Simulation summary

## changchengite (IrBiS)
r2SCAN+rVV10 results
crystal density: 12.30 g/cm^3
ΔE vs. competing phases: -44 meV/atom
cohesive energy E_c: 4.77 eV per atom
measured: density 12.41 g/cm³ (pyrite type, 298 K, ordered, X-ray density)

## PdCoNaO4 (Imma)
r2SCAN results
theoretical energy gap: 0.75 eV